Computed values

rev-vdW-DF2 run on NbWTe4 (P-6m2), neutral Nb vacancy, 24-atom cell, from the pure elements finished: defect formation enthalpy ΔHf = 2.48 eV
DFT-r2SCAN run on eta2-AlCu (C2/m, #12), neutral aluminum-site vacancy (next to 6 Al and 6 Cu), 30-atom cell, Cu-rich finished: defect formation enthalpy ΔHf = 0.74 eV
PET-OMat-S (machine-learned potential) run on rock salt RbBr, neutral lithium at an interstitial site, 32-atom cell, Br-rich finished: defect formation enthalpy ΔHf = 0.30 eV
MACE-MPA-0 (machine-learned potential) run on inverse Heusler Mn2RuSi, neutral manganese-site vacancy (next to 4 Mn and 4 Si), 32-atom cell, from the pure elements finished: defect formation enthalpy ΔHf = 1.01 eV
DFT-r2SCAN run on trigonal CdZn7S8 (P3m1, #156), neutral sulfur-site vacancy (site 8 of 8), 48-atom cell, from the pure elements finished: defect formation enthalpy ΔHf = 3.67 eV
DFT (LDA) run on trigonal WMoAl10 (P312, #149), neutral aluminum-site vacancy (site 3 of 5), 36-atom cell, from the pure elements (remark: doubtful: it includes the strain energy of another functional's geometry) finished: defect formation enthalpy ΔHf = 2.25 eV
PET-OMat-S (machine-learned potential) run on monoclinic ZrO2, neutral zirconium-site vacancy, 24-atom cell, Zr-rich finished: defect formation enthalpy ΔHf = 15.99 eV
r²SCAN+rVV10 run on hexagonal WMoTe4 (P-6m2, #187), neutral antisite molybdenum on the tellurium sublattice (next to 3 W), 24-atom cell, from the pure elements (remark: doubtful: it includes the strain energy of another functional's geometry) finished: defect formation enthalpy ΔHf = 4.19 eV
PET-OMAD-S (machine-learned potential) run on triclinic PbSnSe2 (P1, #1), neutral antisite selenium on the lead sublattice (site 3 of 3), 24-atom cell, from the pure elements finished: defect formation enthalpy ΔHf = 1.92 eV
DFT-PBEsol run on orthorhombic CaMgSi (Pnma, #62), neutral antisite magnesium on the calcium sublattice, 24-atom cell, from the pure elements finished: defect formation enthalpy ΔHf = 1.11 eV
PBE+D3(BJ) run on SnBiSbTe4, neutral tellurium-site vacancy (next to 3 Sb and 3 Sn) in a sheet, 28-atom cell, from the pure elements (remark: doubtful: it includes the strain energy of another functional's geometry) finished: defect formation enthalpy ΔHf = 2.10 eV
DFT-PBEsol run on tetragonal CoNiSi4 (P4/mmm, #123), neutral silicon-site vacancy, 24-atom cell, from the pure elements finished: defect formation enthalpy ΔHf = 2.43 eV
PBE+D3(BJ) run on trigonal HfZrSe2Te2 (P3m1, #156), neutral hafnium-site vacancy, 24-atom cell, from the pure elements (remark: doubtful: the cell, or its vacuum, may be too small for this result) finished: defect formation enthalpy ΔHf = 4.83 eV
MACE-MPA-0 (machine-learned potential) run on AlB2-type HfB2 (P6/mmm), neutral B vacancy, 24-atom cell, Hf-rich finished: defect formation enthalpy ΔHf = 1.10 eV
DFT-PBEsol run on wurtzite AlN (P63mc, #186), neutral nitrogen-site vacancy, 36-atom cell, Al-rich finished: defect formation enthalpy ΔHf = 3.09 eV
DFT (LDA) run on rhombohedral Sb2Te3 (R-3m, #166), neutral tellurium-site vacancy (6-fold site), 35-atom cell, Sb-rich finished: defect formation enthalpy ΔHf = 1.53 eV